Ti(10-11) on a MgGeAs2(110) substrate was studied in r²SCAN+rVV10, where its closest atomic contact across the interface equals 2.45 angstrom and its interface dipole potential step ΔV equals 0.103 eV.

Within r²SCAN+rVV10, BaF2(110) on a TiS2(0001) substrate, lattice match 2 is found to have a work of interfacial separation of 0.255 J m⁻², a closest atomic contact across the interface of 3.06 angstrom and an interface dipole potential step ΔV of -0.489 eV.

Within r²SCAN+rVV10 with HSE06 band edges, C2/c BiVO4(110) on Cmc21 K2S3(110), fit 2 is found to have a valence band offset (film relative to the substrate) of -1.98 eV and a conduction band offset (film relative to the substrate) of -1.21 eV.

R-3m CuAlO2(01-12) on R-3m Cs2O(10-14) was studied in r²SCAN+rVV10, where its work of interfacial separation equals 0.883 J m⁻², its closest atomic contact across the interface equals 1.76 angstrom and its interface dipole potential step ΔV equals 2.89 eV.